Calculations on tetragonal YNi4Sb2 (P4_2/mnm) with r2SCAN meta-GGA yield a minimum Ni–Ni interatomic distance of 2.48 Å, a minimum nickel–antimony bond distance d_min of 2.53 Å and a minimum yttrium–antimony bond distance d_min of 2.99 Å.